DFT results

The reaction C2H5S* → C2H4 + SH* at a full inhibitor layer of ethanethiol (bound by EtSH → C2H5S* + ½ H2; 5.9 per nm²) on bare Mo(110) (1.54 nm² cell) was studied in transition-state theory on optB88-vdW//r2SCAN+rVV10 (remark: r2SCAN+rVV10 missed its lab check on layers' densities and losses; the loss may only thin the layer; with estimated vibrations), where its base-10 logarithm of the per-site net rate in s⁻¹ at 150 °C, assuming no competing reactions equals -1.5, its base-10 logarithm of the per-site net rate in s⁻¹ at 250 °C, assuming no competing reactions equals 1.3, its base-10 logarithm of the per-site net rate in s⁻¹ at 350 °C, assuming no competing reactions equals 3.2 and its base-10 logarithm of the per-site net rate in s⁻¹ at 450 °C, assuming no competing reactions equals 4.6. Within DFT (PBEsol), the twin boundary on (201) in the C54 phase of TiSi<sub>2</sub> (axis convention a < b < c (shortest to longest)) (remark: not checked against measurements) is found to have a grain boundary energy per unit area of 1.417 J/m². Within RPBE-D3(0) on r2SCAN+rVV10 geometries, one H2 molecule on free-standing graphene with a single C vacancy (remark: r2SCAN+rVV10 missed its lab check on the few such cases measured; the molecule can also react with the sheet) is found to have a physisorption binding energy E<sub>b</sub> (negative for a bound state) of -0.064 eV. the gas-phase ion-pair formation e⁻ + ZnEt(NEt2) → Zn(NEt2)⁻ + C2H5⁺ + e⁻ was studied in PBE0-D3(BJ)//ωB97X-D3(BJ) (remark: not checked against measurements), where its reaction threshold energy from thermochemistry at 0 K equals 9.80 eV.